When CaLaFeO4 (I4mm) is calculated with r2SCAN+U, the magnetization M is 0.00 μB per atom.
We ran DFT (r2SCAN) on La2CeO5 (Pbam) and found that its magnetization M is 0.00 μB per atom.
We ran DFT (r2SCAN) on Co3Ga (Pm-3m) (remark: the magnetic order is undecided) and found that its magnetization M is 1.25 μB per atom.
When KSmTe2 (R-3m) is calculated with DFT-PBE (remark: 4f moments left out), the magnetization M is 0.00 μB per atom.